We ran r2SCAN+SOC on FeIr4Mg3 (P4/mmm) and found that its calculated electronic band gap is 0.00 eV.

When GaB3N2As2 (P-6m2) is calculated with vdW-DF3-opt1, the calculated electronic band gap is 0.00 eV.

We ran HSE06 on A-gadolinium sesquioxide ((10-10)-plane biaxial strain: +1.5%) (remark: doubtful: the k-points may have missed a band edge, or a crossing of bands) and found that its calculated electronic band gap is 5.52 eV. In the lab, unstrained Gd2O3 (bixbyite, Ia-3) shows a band gap of 5.3 eV.

We ran HSE06 on Sc4BiSe3 (P2/c) and found that its calculated electronic band gap is 0.00 eV.

We ran HISS on Sc4TiCd5 (P4/mmm) (+1% biaxial strain in the (110) plane, other dimensions held) and found that its calculated electronic band gap is 0.00 eV.

When Cu2SiTe3 (Cm) (Cm ordered phase) is calculated with r2SCAN, the calculated electronic band gap is 0.00 eV.

When Al3AsSb2 (Cm) (using the Ga3AsSb2 cell parameters) is calculated with HSE06, the calculated electronic band gap is 0.00 eV.

When V3NbAl2N2 (P3m1) ((11-20)-plane biaxial strain: +3%) is calculated with OFR2, the calculated electronic band gap is 0.00 eV.

We ran HSE06 on eta-TiNi3 (P63/mmc) and found that its calculated electronic band gap is 0.00 eV.

When ilmenite nickel titanium trioxide (R-3) (R-3 chemical order, 25% hetero-pairs) is calculated with r2SCAN, the calculated electronic band gap is 2.13 eV.

When Ba2Bi2O5 (Ima2) is calculated with LDA, the calculated electronic band gap is 1.68 eV.

When SnP (Cmc21) is calculated with rev-vdW-DF2, the calculated electronic band gap is 0.51 eV.

When V5WRu4 (P4/mmm) is calculated with r2SCAN+SOC, the calculated electronic band gap is 0.00 eV.

When Pd4InGa5 (Cm) (+6.75% shear, axes [010] and [100]) is calculated with AM05, the calculated electronic band gap is 0.00 eV.

We ran LDA on Pb4SiGe3 (Pmm2) and found that its calculated electronic band gap is 0.00 eV.

When Al4NP2As (P3m1) (using the Ga4NP2As cell parameters) is calculated with HSE06, the calculated electronic band gap is 0.47 eV.

When C32H30O8S2 (P-1) is calculated with HISS, the calculated electronic band gap is 1.29 eV.

When CH3N3O2Se (P-1) (2 GPa) is calculated with HSE06+D3(BJ), the calculated electronic band gap is 4.91 eV.

We ran rSCAN on Pt2Ir3Al5 (P4/mmm) and found that its calculated electronic band gap is 0.00 eV.

When MgCdY6Al4 (P4/mmm) is calculated with HSE12, the calculated electronic band gap is 0.00 eV.

We ran PBEsol+D3(BJ) on silicon(IV) selenide (P-3m1) and found that its calculated electronic band gap is 0.24 eV. When SiSe2 (phase not stated) is measured, the band gap is 2.4 eV.

We ran HSE06 on OsGa2 (Fddd) and found that its calculated electronic band gap is 1.28 eV.

When Eu3Bi2 (R-3c) is calculated with HSE06 (remark: doubtful), the calculated electronic band gap is 1.01 eV.

When AgZn2InSe4 (Pm) is calculated with SG4, the calculated electronic band gap is 0.00 eV.